DFT results

r2SCAN gives a Mg substitutional on Hf (MgHf) in monoclinic HfO2 (space group P21/c, no. 14) (net charge -2 e) (remark: such values missed their lab check) an initial-state O 1s binding-energy shift from the perfect crystal (one atom 2.5 Å from the defect's centre) of -0.93 eV and an initial-state O 1s binding-energy shift from the perfect crystal (one atom 3.6 Å from the defect's centre) of -0.40 eV.

r2SCAN gives an In atom (with a share of the trapped electrons; neighbours O at 2.09, 2.23, 2.31 and 2.42 Å; nearest metal Zn at 2.79 Å; 1.69 Å from the defect) at an O vacancy holding one H (charge -1; as H on metal; the missing O was bonded to 2 In and 1 Zn; nearest metals Zn at 1.7 Å, In at 1.7 Å, In at 2.3 Å, Zn at 3.2 Å and In at 3.3 Å) in a-InGaZnO4 at a low density of 5.53 g/cm³ (remark: such values missed their lab check, which had only other elements; a learned potential made the glass; metals trap two of the electrons, and in HSE06 such forms are almost never as stable as charge +1) a quadrupole coupling C_Q of ¹¹⁵In of -235 MHz and a field-gradient asymmetry η of 0.58.

r2SCAN+rVV10 predicts that the reaction SiCl4 → SiCl3* + Cl* on dried amorphous SiO2, with strained, exposed Si and 1.4 free OH per nm² (1.45 nm² cell) (remark: one patch of a glass that a learned potential made; the slab has a lower form) has a Cl-Si distance at the transition state (a bond that the reaction forms) of 2.42 Å, a Si-O distance at the transition state (a bond that the reaction forms) of 2.16 Å, a Si-O distance at the transition state (a bond that the reaction breaks) of 1.92 Å and a lower bound on the transition state's imaginary frequency of 143 cm-1.

RPBE ΔSCF on r2SCAN+rVV10 geometries predicts that an Ir atom (bonded to H and 9 C) of intact adsorbed (1,3-cyclohexadiene)(methylcyclopentadienyl)iridium on p(2×2)-O/Ir(111) (0.25 ML, fcc hollow) (surface coverage 0.98 nm⁻²) (remark: its lab check passed, but had no case like this; less sure for a transition metal in a compound) has a core-level Ir 4f7/2 binding energy (from the Fermi level, calibrated to one measured line) of 61.86 eV and a core-level Ir 4f7/2 binding-energy shift (relative to the substrate's own line) of 1.06 eV.